Calculated properties

[r2SCAN+rVV10] Si(100)-(2×1):H (one H on each dimer atom) after adsorbing 1.7 HCl per nm², cell area 1.18 nm² (remark: a rebuilt layer, which a real surface needn't reach; this method missed its lab check on level shifts): highest occupied level of the slab (relative to vacuum) = -5.59 eV, lowest unoccupied level of the slab (relative to vacuum) = -4.11 eV
[r2SCAN+rVV10] hydroxylated α-cristobalite SiO2(101) (single silanols, 4.9 OH/nm²), reaction O-H* + TiBr4 → O-TiBr3* + HBr (first ligand exchange), simulation cell of area 1.63 nm²: highest occupied level of the slab (before the step, relative to vacuum) = -8.31 eV, lowest unoccupied level of the slab (before the step, relative to vacuum) = -1.59 eV, highest occupied level of the slab (after the step, with any gaseous product gone, relative to vacuum) = -7.87 eV, lowest unoccupied level of the slab (after the step, with any gaseous product gone, relative to vacuum) = -4.34 eV